[HSE06 on r²SCAN+rVV10 geometries] single layer of SnS-type SnGeSeTe with Ge and Te in the upper sublayer and Sn and Se in the lower sublayer, uniform polarization reversal at fixed lattice (remark: not checked against measurements; not at this method's own saddle): energy barrier ΔE for ferroelectric switching = 83.20 meV per 4-atom cell
[DFT (r2SCAN)] single layer of SnS-type SnSiSSe with Si and S in the upper sublayer and Sn and Se in the lower sublayer, uniform polarization reversal at fixed lattice (remark: not checked against measurements; the gap closes away from the polar form, so it's sensitive to the k-mesh): energy barrier ΔE for ferroelectric switching = 1001.85 meV per 4-atom cell